First-principles data

[PBE0@PBE] (10-10) MgSe2Zn surface in P63mc, thickness t = 7.2 Å: electron affinity (EA) = 3.45 eV
[PBE0@PBE] (100) K2O7Zn6 surface in P42/mnm, thickness t = 10.8 Å: electron affinity (EA) = 3.33 eV
[PW91] (11-20) Cd2HgS2Te surface in P3m1, thickness t = 4.3 Å: electron affinity (EA) = 3.89 eV
[WC] molybdenum diselenide (MoSe2), isolated sheet: electron affinity (EA) = 3.94 eV
[HSE06] (100) orthorhombic bismuth trifluoride surface, thickness t = 9.8 Å: electron affinity (EA) = 2.96 eV
[LDA] (11-20) CIn2S surface in R3m, thickness t = 3.8 Å: electron affinity (EA) = 4.42 eV
[PBE] (100) AlGa2Sb3 surface in Imm2, thickness t = 6.6 Å: electron affinity (EA) = 4.58 eV
[PBE+D3(BJ)] In6P3SbAs2 in P31m, (10-10) surface, 12.8 Å film: electron affinity (EA) = 3.80 eV
[PBE+D3(BJ)] GaInS2 in P3m1, isolated sheet, N = 2 layers: electron affinity (EA) = 4.69 eV
[PBE+D3] MgO in Fm-3m, (110) surface, 7.5 Å film: electron affinity (EA) = 2.73 eV; vs lab value: MgO (Fm-3m): electron affinity = 0.85 eV
[PBE] (10-10) InS3Sc surface in P63/mmc, thickness t = 3.6 Å: electron affinity (EA) = 5.50 eV
[PBE+D3(BJ)] carbon (C), Ge_C defect in a sheet, 1-in-32 replacement: electron affinity (EA) = 4.17 eV